First-principles data

[HSE06 hybrid DFT] AgAlS2 in P3m1, #156, -1% biaxial strain in the (10-10) plane (remark: without LO-TO splitting): top optical phonon = 453 cm⁻¹
[MACE-MPA-0 (machine-learned potential)] YTi2 in R-3m, #166 (remark: without LO-TO splitting): top optical phonon = 252 cm⁻¹
[PET-OMat-S (machine-learned potential)] ScTe in P63/mmc, #194, at 4.5 GPa (remark: without LO-TO splitting): top optical phonon = 239 cm⁻¹
[DFT (PBEsol)] SnAuAgIn in P42/mmc, #131 (remark: without LO-TO splitting): top optical phonon = 137 cm⁻¹
[PET-OMat-S (machine-learned potential)] Sr2CuZn in R3m, #160 (remark: without LO-TO splitting): top optical phonon = 169 cm⁻¹
[MACE-MPA-0 (machine-learned potential)] Hg4Se3S in Amm2, -4.5% uniaxial strain along [010] (remark: without LO-TO splitting): top optical phonon = 214 cm⁻¹
[PET-OMAD-S (machine-learned potential)] NiGaSn in F-43m (remark: without LO-TO splitting): top optical phonon = 202 cm⁻¹
[r2SCAN meta-GGA] MoCd4 in Im-3m, #229, on the lattice of MoIn4 (remark: without LO-TO splitting): top optical phonon = 240 cm⁻¹
[DFT (PBEsol)] CsScSe2 in R3m, #160 (remark: without LO-TO splitting): top optical phonon = 269 cm⁻¹
[vdW-DF3-opt2] Cd2Al2Se3Te2 in P-3m1, #164 (remark: without LO-TO splitting): top optical phonon = 440 cm⁻¹
[DFT (PBEsol)] Ga2AlN2As in Imm2 (remark: without LO-TO splitting): top optical phonon = 641 cm⁻¹
[MACE-MPA-0 (machine-learned potential)] GaAl2B2As5 in R3m, #160 (remark: without LO-TO splitting): top optical phonon = 444 cm⁻¹
[HSE06+D3(BJ)] H4SnP2F2 in C2/m, -2% biaxial strain in the (001) plane (remark: without LO-TO splitting): top optical phonon = 2523 cm⁻¹
[r2SCAN meta-GGA] TiCrSi4C6 in Pmm2, #25 (remark: without LO-TO splitting): top optical phonon = 888 cm⁻¹
[DFT (PBEsol)] InGaB2P3Sb in Cm, #8 (remark: without LO-TO splitting): top optical phonon = 693 cm⁻¹
[DFT (PBEsol)] GdTeCl in P4/nmm, #129 (remark: without LO-TO splitting): top optical phonon = 264 cm⁻¹
[DFT (PBEsol)] Ga3AlAs2Sb2 in R3m, #160, +2% uniaxial strain along [1-100], other dimensions held (remark: without LO-TO splitting): top optical phonon = 349 cm⁻¹
[r2SCAN meta-GGA] SnGeSi8 in R3m, #160 (remark: without LO-TO splitting): top optical phonon = 501 cm⁻¹
[DFT (PBEsol)] Ca6AgAuSn4 in I4/mmm, #139 (remark: without LO-TO splitting): top optical phonon = 210 cm⁻¹
[HSE06 hybrid DFT] PdNi2Al in P4/mmm, #123, at 7.5 GPa (remark: without LO-TO splitting): top optical phonon = 318 cm⁻¹
[HSE06 hybrid DFT] SiSn in Amm2 (remark: without LO-TO splitting): top optical phonon = 405 cm⁻¹
[DFT (PBEsol)] Y2SbSe in R-3m, #166 (remark: without LO-TO splitting): top optical phonon = 195 cm⁻¹
[DFT (PBEsol)] Hf2Bi in I4/mmm (remark: without LO-TO splitting): top optical phonon = 175 cm⁻¹
[r2SCAN meta-GGA] WIr3 in Pm-3m (remark: without LO-TO splitting): top optical phonon = 167 cm⁻¹
[r2SCAN meta-GGA] Sn2Pb3Si3 in Cmm2, #35 (remark: without LO-TO splitting): top optical phonon = 368 cm⁻¹
[MACE-MPA-0 (machine-learned potential)] NbAuIn2 in P4/mmm (remark: without LO-TO splitting): top optical phonon = 186 cm⁻¹
[PET-MAD-S 1.6 (machine-learned potential)] Sc3GaAlN5 in I4mm, on the lattice of Sc3InAlN5 (remark: without LO-TO splitting): top optical phonon = 730 cm⁻¹
[r2SCAN meta-GGA] La2InGa3Al4 in Amm2, #38, -0.8% uniaxial strain along [001] (remark: without LO-TO splitting): top optical phonon = 288 cm⁻¹
[PBEsol+D3] C3BrN in P21/m, #11 (remark: without LO-TO splitting): top optical phonon = 2266 cm⁻¹
[DFT (PBEsol)] ZnGeO3 in Amm2 (remark: without LO-TO splitting): top optical phonon = 820 cm⁻¹
[SevenNet-0 (machine-learned potential)] Ni2In in Fd-3m, #227 (remark: without LO-TO splitting): top optical phonon = 281 cm⁻¹
[rVV10] Ti3S5Te in P31m (remark: without LO-TO splitting): top optical phonon = 346 cm⁻¹